Calculated properties

* BaSrRu₂O₆ (space group Imm2, No. 44), +2.4% biaxial strain in the (001) plane: PBE lattice constant a 5.799 Å, b 8.189 Å, c 5.593 Å, crystal density 6.541 g/cc, avg. NN distance rNN 2.145 Å, shortest Ru nearest-neighbour distance 2.021 Å